We ran DFT (r2SCAN) on triclinic Hf12TiN7F [#1] (without spin polarization) and found that its volume is 14.2 Å³/atom.

When tetragonal CaLa2SnN [#123] is calculated with r2SCAN+rVV10, the formation energy is -1.18 eV/atom.

When a (301)-oriented tetragonal CuAu6Zn2 surface [#136] is calculated with BEEF-vdW, on RPBE's structures, the adsorption energy of OH by BEEF-vdW is 0.17 eV, the adsorption energy of OOH by BEEF-vdW is 3.45 eV and the adsorption energy of OH less that of OOH by BEEF-vdW is -3.28 eV.

We ran DFT (r2SCAN) on monoclinic Nb2BeSi [#11] and found that its volume is 14.3 Å³/atom.

When cubic Mg3Cd [#221] is calculated with r2SCAN+rVV10, the shear modulus is 18 GPa and the Young's modulus is 47 GPa.

When a (100)-oriented orthorhombic Cd3TeS2 surface [#36] is calculated with DFT (r2SCAN), the surface energy is 0.33 J/m2.

When orthorhombic CsDyZnO3 [#63] is calculated with hybrid DFT (HSE06), the formation energy is -2.31 eV/atom.

When rhombohedral La6BiO12 [#148] is calculated with DFT (r2SCAN), the largest atomic moment is 0.16 μB, the magnetisation is 0.04 T, the size of the spin polarisation at Fermi level is 99 % and the lead of parallel spins over the best other order is 11 meV per magnetic atom.